{"formula": "AgLaSr2F8", "sg": "I4/mmm", "case": "at the lattice parameters of Ca2LaAgF8", "xc": "r2SCAN meta-GGA", "average nearest-neighbor distance [angstrom]": 2.397, "mean bond length between the Sr site and its 8 nearest neighbours [angstrom]": 2.422}
{"formula": "Al4Au4Sc2YLa", "sg": "C2/m", "case": "at the lattice parameters of LaYSc2Au4Ga4", "xc": "r2SCAN meta-GGA", "average nearest-neighbor distance [angstrom]": 2.740, "mean bond length between the Al site and its 3 nearest neighbours [angstrom]": 2.573}
{"formula": "D022 Al3V", "case": "shear strain of +2.25% between the [100] and [001] directions", "xc": "r2SCAN meta-GGA", "average nearest-neighbor distance [angstrom]": 2.644, "smallest first-neighbour distance of vanadium [angstrom]": 2.648, "maximum distance from V to its first-shell neighbors [angstrom]": 2.819}
{"formula": "ZnMg3O4", "sg": "P3m1", "case": "+1.5% biaxial strain parallel to (0001), zero out-of-plane strain", "xc": "r2SCAN meta-GGA", "average nearest-neighbor distance [angstrom]": 1.989, "smallest first-neighbour distance of oxygen [angstrom]": 1.982, "maximum distance from O to its first-shell neighbors [angstrom]": 2.003}
{"formula": "ZnHg2Be3S6", "sg": "P3m1", "case": "-3.6% biaxial strain parallel to (0001), zero out-of-plane strain", "xc": "r2SCAN meta-GGA", "average nearest-neighbor distance [angstrom]": 2.175, "smallest first-neighbour distance of mercury [angstrom]": 2.398, "maximum distance from Hg to its first-shell neighbors [angstrom]": 2.501}
{"formula": "Cd2Pt", "sg": "Cmcm", "case": "at the lattice parameters of PtAg2", "xc": "r2SCAN meta-GGA", "average nearest-neighbor distance [angstrom]": 2.786, "mean bond length between the Cd site and its 12 nearest neighbours [angstrom]": 2.865}
{"formula": "Ni6Te3Se", "sg": "R3", "case": "at the lattice parameters of Pd6Te3Se", "xc": "r2SCAN meta-GGA", "average nearest-neighbor distance [angstrom]": 2.504, "mean bond length between the Ni site and its 8 nearest neighbours [angstrom]": 2.734}
{"formula": "Pb2Mg2SSe3", "sg": "P3m1", "case": "at the lattice parameters of Mg2Cd2SSe3", "xc": "HSE06 hybrid DFT", "average nearest-neighbor distance [angstrom]": 2.564, "mean bond length between the Pb site and its 4 nearest neighbours [angstrom]": 2.774}
{"formula": "Y5SbP4", "sg": "Immm", "case": "shear strain of +4.5% between the [010] and [001] directions", "xc": "r2SCAN meta-GGA", "average nearest-neighbor distance [angstrom]": 2.843, "smallest first-neighbour distance of phosphorus [angstrom]": 2.802, "maximum distance from P to its first-shell neighbors [angstrom]": 2.935}
{"formula": "SnCuRh2", "sg": "P4/mmm", "xc": "r2SCAN meta-GGA", "average nearest-neighbor distance [angstrom]": 2.671, "a [angstrom]": 4.294, "c [angstrom]": 3.178, "mean bond length between the Rh site and its 12 nearest neighbours [angstrom]": 2.793}
{"formula": "W5TaTi2", "sg": "C2/m", "case": "+4.5% biaxial strain parallel to (001), zero out-of-plane strain", "xc": "r2SCAN meta-GGA", "average nearest-neighbor distance [angstrom]": 2.776, "smallest first-neighbour distance of tantalum [angstrom]": 2.778, "maximum distance from Ta to its first-shell neighbors [angstrom]": 2.888}
{"formula": "NbBSe", "sg": "R-3m", "case": "+1.5% uniaxial strain along [1-100], other dimensions held", "xc": "r²SCAN+D3(BJ)", "average nearest-neighbor distance [angstrom]": 2.298, "smallest first-neighbour distance of niobium [angstrom]": 2.432, "maximum distance from Nb to its first-shell neighbors [angstrom]": 2.593}
{"formula": "LiPd7", "sg": "Fm-3m", "case": "at the lattice parameters of Pd7Ni", "xc": "r2SCAN meta-GGA", "average nearest-neighbor distance [angstrom]": 2.739, "mean bond length between the Li site and its 12 nearest neighbours [angstrom]": 2.739}
{"formula": "Mg2PbGeP4", "sg": "I-4", "case": "on the lattice of Mg2PbGeAs4", "xc": "r2SCAN meta-GGA", "average nearest-neighbor distance [angstrom]": 2.500, "mean bond length between the P site and its 4 nearest neighbours [angstrom]": 2.600}
{"formula": "Ge2STe", "sg": "Cm", "case": "+1% biaxial strain parallel to (001), zero out-of-plane strain", "xc": "DFT (PBEsol)", "average nearest-neighbor distance [angstrom]": 2.590, "smallest first-neighbour distance of tellurium [angstrom]": 2.798, "maximum distance from Te to its first-shell neighbors [angstrom]": 3.159}
{"formula": "InPO4", "sg": "I41/amd", "case": "at the lattice parameters of LuPO4", "xc": "r2SCAN meta-GGA", "average nearest-neighbor distance [angstrom]": 1.670, "mean bond length between the In site and its 8 nearest neighbours [angstrom]": 2.288}